crystal	space group	system	functional	remark	result	expt.
Pt2PbSb	Pmmn	interstitial H	DFT (r2SCAN)	-	binding energy of one added H atom -0.70 eV; volume that one added H atom takes up 9.6 Å³; change of the cell's net moment with one H atom added 0.00 μB	-
monoclinic Cl₂Zn	-	-	derived from HSE06, and from the study of self-trapping (r2SCAN+rVV10, with the carrier's self-interaction removed)	-	calculated band gap less the depth of the self-trapped hole's level 3.32 eV	-
monoclinic BiThZr	C2/m	-	r2SCAN+rVV10	-	net magnetic moment 0.00 μB/atom	-
CsMg2SbTe	P-3m1	-	HSE06+D3	-	formation energy -0.83 eV/atom	-
hexagonal MoN₂Ti	P6₃/mmc	-	DFT (r2SCAN)	-	volume 9.8 Å³/atom	-
orthorhombic NiO₂₄Ti₁₁	C222	-	r2SCAN+U	-	density 3.95 g/cm³; energy above competing phases 46 meV/atom	-
cubic AgHg₂Lu	Fm-3m	-	DFT (r2SCAN)	-	net magnetic moment 0.00 μB/atom	-
rhombohedral GaNaO₄Si(3-1-21) surface	R3	-	DFT (r2SCAN)	perhaps lowered by a distortion	surface energy 1.32 J/m2	-
cubic Ni₃Zn(1 1 0) surface	Pm-3m	-	DFT (r2SCAN)	-	surface energy 2.15 J/m2	-
rhombohedral AsLiO₃	R3c	ion: O, by: vacancy, directions: 1	HSE06 (on a learned potential's structures, which DFT didn't relax again where its forces were small, with any size correction from that potential's own relaxations, and in HSE06's lattice)	-	migration barrier for O by vacancies along the easiest path, by HSE06 0.50 eV	-
tetragonal BeHgTe₂	I-42d	-	DD-RSH-CAM with spin-orbit coupling	-	calculated excess of the least direct gap over the band gap by DD-RSH-CAM 0.00 eV	-
cubic spinel Al₂S₄Zn	-	-	DFT (r2SCAN)	-	net magnetic moment 0.00 μB/atom	-
orthorhombic Co₂O₄Sr	Pnma	-	DFT (r2SCAN)	-	bulk modulus 195 GPa	-
tetragonal AlNiPt₂	I4/mmm	-	DFT (r2SCAN)	-	formation energy -0.69 eV/atom	-
monoclinic INbTe	C2/m	-	r2SCAN+D4	-	shear modulus 15 GPa; Young's modulus 37 GPa	-
rhombohedral AgK₃Te	R3c	-	hybrid DFT (HSE06)	-	calculated band gap 2.12 eV	-
monoclinic Cd₂In₂Se₅	C2	-	hybrid DFT (HSE06)	-	calculated least direct gap 1.63 eV	-
orthorhombic Cu₂NiS₄Si(1 0 0) surface	Fmm2	-	DFT (r2SCAN)	-	surface energy 0.67 J/m2	-
orthorhombic Ba₂S₂Se₂Zr	Pnma	-	DFT (r2SCAN)	-	formation energy -2.06 eV/atom	-
trigonal AgHg₂Nb₃O₁₀	P3m1	-	HSEsol	-	net magnetic moment 0.00 μB/atom	-
tetragonal AlCoLa	P4/nmm	-	DFT (r2SCAN)	-	shear modulus 22 GPa; Young's modulus 58 GPa	-
orthorhombic Cr₇Mg₅O₁₆	Cmm2	-	DFT (r2SCAN)	the magnetic order is undecided	net magnetic moment 0.39 μB/atom	-
orthorhombic STeTh	Pnma	-	DFT (r2SCAN)	-	density 8.14 g/cm³; energy above competing phases -86 meV/atom; cohesive energy 5.67 eV/atom	-
BaAgPoF	P4/nmm	start: HSE06	G0W0 from HSE06 (with r2SCAN's spin-orbit coupling added)	-	least direct gap by G0W0 from HSE06 with spin-orbit coupling 1.53 eV; excess of the least direct gap over the band gap by G0W0 from HSE06 with spin-orbit coupling 0.00 eV	-
monoclinic TaTe₄Ti	P2/m	-	r2SCAN+D4	-	net magnetic moment 0.00 μB/atom	-
orthorhombic Cs₂O₄W	Fmm2	-	hybrid DFT (HSE06)	-	calculated least direct gap 6.43 eV	-
hexagonal BaMo₃N₆	P-62m	-	DFT (r2SCAN)	the magnetic order is undecided	largest atomic moment 0.17 μB; magnetisation 0.00 T; size of the spin polarisation at Fermi level 0.00 %; lead of parallel spins over the best other order -4 meV per magnetic atom	-
orthorhombic Dy₂Ni₂Sn	Immm	-	DFT (r2SCAN)	4f moments left out	net magnetic moment 0.00 μB/atom	-
Sr3GeI2	C2/m	(001) surface	DFT (r2SCAN)	may be polar	surface energy 0.50 J/m2	-
triclinic CuLiNd₃O₂₈S₄Te₄Ti	P1	-	r2SCAN+U	-	formation energy -2.06 eV/atom	-
Cu2V2O7	P-1	-	r2SCAN+U+rVV10	-	calculated band gap 2.16 eV	Cu2V2O7 (phase not stated): band gap = 2.2 eV (sonication-assisted sol-gel sample)
trigonal HfN₃Sc₂	P-3m1	-	DFT (r2SCAN)	-	shear modulus 177 GPa; Young's modulus 423 GPa	-